Y3Ga5O12 in Ia-3d, (100) surface, ending in half a plane of YGa over 2 O, from the bulk band edges | DFT-r2SCAN | CBM depth below vacuum: 2.55 eV
Ag2AsCuS4 in I-4, #82, (101) slab, terminated by a half-occupied layer of Ag, with S beneath, from the bulk band edges | DFT-r2SCAN | CBM depth below vacuum: 4.67 eV
ordered Mg0.2Cd0.8Se in R3m, #160, (01-120) slab, MgCd4Se5-terminated, with MgCd4Se5 beneath, from the bulk band edges | r²SCAN+rVV10 | CBM depth below vacuum: 4.72 eV
Pb3SnTe4 in P4/mmm, (001) surface, ending in SnTe over PbTe, from the bulk band edges | DFT-HSE06 | CBM depth below vacuum: 3.87 eV
Mg2(BO3)F in Pnma, (210) surface, ending in O2F over O, from the bulk band edges | DFT-HSE06 | CBM depth below vacuum: 0.79 eV
delafossite AlCuO2 in R-3m, #166, (11-20) slab, AlCuO2-terminated, with AlCuO2 beneath, from the bulk band edges | DFT-r2SCAN | CBM depth below vacuum: 2.41 eV
Ga6La4O15 in Ima2, #46, (100) slab, terminated by a half-occupied layer of O, with GaO2 beneath, from the bulk band edges | DFT-r2SCAN | CBM depth below vacuum: 2.23 eV
SrTi2O5 in Cmcm, (100) surface, ending in SrTi2O5 over SrTi2O5, from the bulk band edges | DFT-r2SCAN | CBM depth below vacuum: 2.94 eV
AlPO4·2H2O in P21/c, (010) surface, ending in H over O and OH, from the bulk band edges | DFT-HSE06 | CBM depth below vacuum: 1.09 eV
ordered SiSe0.5S1.5 in Cm, #8, (40-1) slab, S-terminated, with S beneath, from the bulk band edges | DFT-HSE06 | CBM depth below vacuum: 3.27 eV
6H-SZn in P63mc, #186, (10-10) slab, terminated by a half-occupied layer of SZn, with SZn beneath, from the bulk band edges | DFT-r2SCAN | CBM depth below vacuum: 3.66 eV [lab value: SZn (cubic, F-43m): electron affinity = 3.9 eV (298 K)]
Cu2MgO8P2 in P1, #1, (100) slab, terminated by a half-occupied layer of Cu, with O, O and Mg beneath, from the bulk band edges | DFT-HSE06 | CBM depth below vacuum: 4.28 eV
AgBaSe3Y in P21/m, #11, (10-1) slab, Ba-terminated, with Se beneath, from the bulk band edges | r²SCAN+rVV10 | CBM depth below vacuum: 1.70 eV
AsCdP in I212121, #24, (011) slab, terminated by a half-occupied layer of Cd, with As beneath, from the bulk band edges | DFT-r2SCAN | CBM depth below vacuum: 3.42 eV
In2Na3O12P3 in C2/c, #15, (100) slab, O-terminated, with 2 O beneath, from the bulk band edges | DFT-HSE06 | CBM depth below vacuum: 3.48 eV
CdSiN2 in Pna21, (100) surface, ending in N over CdSi, from the bulk band edges | DFT-HSE06 | CBM depth below vacuum: 3.16 eV
MgScSe4Y in Imma, #74, (011) slab, terminated by a half-occupied layer of Y, with Mg beneath, from the bulk band edges | r²SCAN+rVV10 | CBM depth below vacuum: 3.53 eV
C10H15CaNO9P2 in P-1, #2, (010) slab, terminated by 2 H (out of 3 H), with O, H, H (out of 3 H), H2O2, H, C2H and C4HO4 beneath, from the bulk band edges | r²SCAN+rVV10 | CBM depth below vacuum: 2.57 eV
LiMnO4P in Cmcm, #63, (001) slab, terminated by a half-occupied layer of Mn, with O beneath, from the bulk band edges | DFT-HSE06 | CBM depth below vacuum: 0.95 eV
ordered Sr0.2Ca0.8O in C2/m, #12, (010) slab, SrCa4O5-terminated, with SrCa4O5 beneath, from the bulk band edges | DFT-r2SCAN | CBM depth below vacuum: 0.14 eV
α-CaO8P2Zn2, (010) slab, O-terminated, with Zn beneath, from the bulk band edges | DFT-HSE06 | CBM depth below vacuum: 2.45 eV
La2O9Si3 in C2/m, #12, (11-2) slab, O-terminated, with O and 2 O beneath, from the bulk band edges | DFT-r2SCAN | CBM depth below vacuum: 2.11 eV
RbK2TbV2O8 in P-3m1, (01-11) surface, ending in half a plane of Rb over KO, from the bulk band edges | DFT-HSE06 (remark: 4f levels left out) | CBM depth below vacuum: 0.98 eV
Zn4Ta2O9 in P-3c1, (10-10) surface, ending in Zn2O2 over O, from the bulk band edges | DFT-HSE06 | CBM depth below vacuum: 2.55 eV